DFT results

Within PET-OMat-S (machine-learned potential), CSi3 in P2/m is found to have a highest zone-centre vibration of the computed cell of 805.7 cm⁻¹.
ordered Zr0.5Ti0.5F2 in Pm was studied in rVV10, where its highest zone-centre vibration of the computed cell equals 488.1 cm⁻¹ and its energy of mixing from TiF2 and ZrF2 in the R3m structure equals 15.36 meV/atom.
Within PET-OMat-S (machine-learned potential), W3RuCN in C2 is found to have a highest zone-centre vibration of the computed cell of 749.5 cm⁻¹.
In3GaAs2P2 in Pmm2 was studied in r²SCAN, where its highest zone-centre vibration of the computed cell equals 334.0 cm⁻¹ and its energy of mixing from In3GaP4 and In3GaAs4 in the Pmm2 structure equals 4.720 meV/atom.
Within PET-OMat-S (machine-learned potential), AgAuCdSiS4 in I-4 is found to have a highest zone-centre vibration of the computed cell of 471.4 cm⁻¹.
Within HSE06, BaCuAgO2 in C2/c is found to have a highest zone-centre vibration of the computed cell of 607.9 cm⁻¹ and an energy of mixing from BaCu2O2 and BaAg2O2 in the I41/amd structure of -9.153 meV/atom.
MgZnSn2P3Sb in P1 was studied in HSE06, where its highest zone-centre vibration of the computed cell equals 363.6 cm⁻¹ and its energy of mixing from Zn2Sn2P3Sb and Mg2Sn2P3Sb in the C2 structure equals 6.491 meV/atom.
KNaCd2BiAs in Imm2 was studied in r²SCAN, where its highest zone-centre vibration of the computed cell equals 170.3 cm⁻¹ and its energy of mixing from KNaCd2Bi2 and KNaCd2As2 in the P4mm structure equals 15.23 meV/atom.